First-principles data

Compound & System & Method & Remark & Activation barrier (from the adsorbed state) [eV] \\
\hline
amorphous SiO2 with 4.1 OH per nm² & reaction O-H* + GeCl4 → O-GeCl3* + HCl, 1.45 nm² cell & rev-vdW-DF2//r2SCAN+rVV10 & r2SCAN+rVV10 missed its lab check on barriers; a higher saddle may lie on the way; one patch of a glass that a learned potential made; the adsorbed and transition states count from slightly different forms of the surface; the slab has a lower form & 1.03 \\
clean Ge(001)-2×1 & reaction PH3(g) → PH2* + H* (dissociative adsorption; PH2 goes to the Ga atom and H to the Ge atom) at the two atoms of one dimer (bare Ge and bare Ga), 2.56 nm² cell & HSE06-D3(BJ)//r2SCAN+rVV10 & r2SCAN+rVV10 missed its lab check on barriers; the adsorbed state is at another site & 1.35 \\